1. NiMo17S36 in Amm2, no spin: HSE06+D3 density 5.26 g/cm^3
2. triclinic Sr8Zr6TaMoO24 in P-1, #2: r2SCAN meta-GGA density 5.79 g/cm^3, energy relative to competing phases 14 meV per atom, cohesive energy Ec 6.67 eV/atom
3. orthorhombic BiCdZnO2(PO4) in Pnma, #62: DFT (PBEsol) density 6.51 g/cm^3, energy relative to competing phases 13 meV per atom
4. monoclinic B7O2N5F2 in P21/m, #11: r²SCAN+rVV10 density 2.29 g/cm^3, energy relative to competing phases 29 meV per atom, cohesive energy Ec 6.62 eV/atom